Simulation summary

α-gallium nitride, fluorine–phosphorus complex (F_i–P_N), net spin 1 μB at charge 0 and 0 μB at charge -1 by r2SCAN (remark: one charge is never the lowest (negative U); from an extrapolated curve; such barriers missed their lab check, and real ones can be far lower) -> Marcus barrier for electron capture in charge state 0 0.35 eV, classical barrier to hole trapping by the defect in charge state -1, from configuration-coordinate curves 0.03 eV, Marcus barrier for hole capture in charge state -1 0.00 eV
(0001) face of beta-Si3N4 bearing 6.0 NH2 and 6.0 NH species per square nanometre, surface N atom (bonded to H and Si, and to Ta of the adsorbate; accepting an H bond from N, donating an H bond to N; level with the adsorbate-free surface's top heavy atom) beside the adsorbed product of the step N-Ta(NtBu)(NEt2)2* + NH3 → N-Ta(NtBu)(NH2)(NEt2)* + HNEt2 (earlier: Ta(NtBu)(NEt2)3 binds at N-H and loses NEt2 as HNEt2), coverage 0.67 per nm² by HSE06 ΔSCF on r2SCAN+rVV10 geometries (remark: its lab check passed, but had no case like this; the product may have lower forms) -> N 1s binding energy (referenced to the vacuum level of the adsorbate-free surface, calibrated to one measured line) 400.82 eV, N 1s binding energy shift relative to the substrate peak 0.39 eV
NH2/Mo(321) with 1.2 preadsorbed C6H5C2H5 per nm², 1.67 nm² cell, PhEt: ethylbenzene by rev-vdW-DF2 -> adsorbate net charge from Bader charge analysis -0.53 e, ΔΦ (after minus before adsorption) -0.16 eV, upper end of the adsorbate's harmonic vibrational spectrum 3420 cm^-1
the aqueous cleavage of the Si-O bond of Si(OH)2F-OSi(OH)3 (a cluster model of SiO2) by HF2⁻, 6 further explicit waters, etchant at 1 mol/L, associative path by ωB97M-V/SMD//B3LYP-D4 (remark: this method missed its lab check; the change with temperature is unreliable) -> Gibbs free energy barrier at 80 °C (largest rise from the reactants or any preceding minimum) 45.1 kJ/mol, log10 of the reaction rate per bond in 1/s from the Eyring equation at 80 °C with 1 M etchant 6.2
T-phase (P4mm) PbTiO3 (001) layer between two grounded Cu (001) contacts, 16 cation planes thick, ending in TiO2 below and PbO above, fcc Cu strained to fit the film, abrupt single-domain model, polarized toward the top interface, reached by spontaneous reversal from the opposite polarity, planes counted from the interface that the polarization points away from by r2SCAN+rVV10 (remark: not checked against measurements; the electrode is strained by up to 8.7%) -> average cation Bader charge in cation layer 1 2.24 e, average cation Bader charge in cation layer 2 1.44 e, average cation Bader charge in cation layer 3 2.30 e, average cation Bader charge in cation layer 4 1.43 e, average cation Bader charge in cation layer 5 2.31 e, average cation Bader charge in cation layer 6 1.43 e
a Si dangling bond (backed by two Ge and one O) near the interface of HfO2/SiO2 on Si0.75Ge0.25(001) strained to Si, 0.4 Å into the Si0.75Ge0.25 from interface 4, the lower (001) face of Si0.75Ge0.25 against SiO2, total charge 0, reaction: Si• + HF → Si-F + H by RPBE (remark: one path at one site in one model; the released atom ends up bonded, not free; an end point may not be fully relaxed; more than one step, with one saddle converged; not checked against measurements) -> activation energy of the reverse reaction 2.21 eV
oxygen vacancy near the GeO2/Ge(001) interface, 2.7 Å into the amorphous GeO2 from interface 1, at a site bonded to 2 Ge by HSE06 (remark: one site in one model; one charge is only metastable; includes a wider rearrangement of the stack; its rebonding leaves an atom further out short of a bond; not converged with the cell's size; this method missed its lab check) -> 0/-2 CTL with respect to the VBM of Ge 0.68 eV, Ec − E(0/-2), Ge -0.01 eV, (0/-2) charge transition level above the a-GeO2 VBM 4.15 eV, trap depth below the conduction band of amorphous GeO2, 0/-2 transition 1.04 eV
hydroxyl-covered (0001) face of alpha-Al2O3 with 15.3 bridged OH groups/nm², band of the skeletal bend at C bonded to O and Ru (mixed with the skeletal bend at Ru bonded to six C and O; the lower in wavenumber of 2 such; one mode per cell) at the reacting site after the step Ru(chd)(CO)3 → Ru(chd)(CO)2* + CO (chd = 1,3-cyclohexadiene), 1.4 nm² cell by PBEsol (remark: such values missed their lab check in r2SCAN+rVV10; the product may have lower forms; less sure, as it couples to atoms that were held) -> harmonic vibrational frequency 428 cm^-1